- non-crystalline In-Zn oxide of metal composition In:Zn = 1:3, Zn atom (bonded to 4 O; 1.95 Å from the defect) at an O vacancy (charge +2; the missing O was bonded to 4 Zn; nearest metals Zn at 1.9 Å, Zn at 2.1 Å, Zn at 2.4 Å, Zn at 2.9 Å and Zn at 2.9 Å): HSE06 on r²SCAN geometries (remark: such values missed their lab check; a learned potential made the glass; the sign means little, as η is near 1) quadrupole coupling C_Q of ⁶⁷Zn -21.3 MHz
- m-HfO2, complex formed by a La-on-Hf substitution and a W-on-Hf substitution, charge 0, spin 1/2, about C1 symmetry, nucleus: La with 7 O at 2.25 to 2.44 Å, part of the defect, 3.36 Å from the atom with the most spin: DD-PBE0 on HSE06 geometries net spin on the atom (in its Voronoi cell) 0.001 electrons
- bulk solid Fe(C7H4F6P)2, 2 formula units per primitive cell of the C2/c molecular crystal: PBE0-D4//rev-vdW-DF2 (remark: the same calculation in rev-vdW-DF2 missed its lab check on differences between like compounds; melting and decomposition are ignored; this method overstates metal-organics' vapor pressures, on average over tenfold) log10 of the vapor pressure in Pa (25 °C) 1.0, log10 of the vapor pressure in Pa (50 °C) 2.2, log10 of the vapor pressure in Pa (100 °C) 4.3, log10 of the vapor pressure in Pa (150 °C) 5.8, sublimation temperature at a vapor pressure of 1 Torr 321 K
- formation of adsorbed CH3CH(CH3)CH3 from Al(CH3CH(CH2)CH3)* and H*, leaving Al*, on the Al-terminated NiAl(100) facet: RPBE//rev-vdW-DF2 (remark: this method puts whole depositions too far uphill) reaction energy (each species adsorbed separately) 0.35 eV
- sapphire (Al2O3), complex formed by a Si-on-Al substitution and H at an interstitial site, total magnetic moment 1 μB for q = -1 and 0 μB for q = -2, metastable configuration at q = -2: DFT-HSE06 (remark: such barriers missed their lab check, and real ones can be far lower) classical capture barrier from the configuration-coordinate curves (electron capture at charge -1) 0.09 eV, Marcus capture barrier (electron capture at charge -1) 0.08 eV
- wurtzite GaN, Ti at an interstitial site, charge state +4: DFT-r2SCAN Bader charge of Ga (one atom 2.7 Å from the defect's centre) 1.58 e, Bader charge of Ga (mean over 2 atoms 3.7 Å from the defect's centre) 1.64 e, Bader charge of N (one atom 3.7 Å from the defect's centre) -1.59 e
- zinc-blende GaAs, complex formed by a Mg-on-Ga substitution and Li at an interstitial site, charge 0, atom: Li with 4 As at 2.48 to 2.51 Å, 1 Mg at 2.89 Å and 5 Ga at 2.89 to 2.92 Å, part of the defect: r²SCAN ΔSCF (remark: such values missed their lab check, which had only other elements; one k-point can split like atoms by about 0.3 eV) core-level Li 1s binding-energy shift (relative to Li on Ga's site at charge -2) 2.70 eV, initial-state part of the Li 1s shift (relative to Li on Ga's site at charge -2) 2.60 eV, final-state (screening) part of the Li 1s shift (relative to Li on Ga's site at charge -2) 0.10 eV
- wurtzite AlN, complex formed by a Ge-on-Al substitution and a Zr-on-Al substitution, charge +1, spin 1/2, about Cs symmetry, nucleus: Zr with 5 N at 2.04 to 2.71 Å, part of the defect and with the most spin: DD-PBE0 on HSE06 geometries (remark: hardly checked against measurements for such a metal; this charge is never the stable one; the orbital term is left out, and may be large; the isotropic part lacks core polarization) axial ⁹¹Zr hyperfine coupling b (A∥ = a + 2b) 19.9 MHz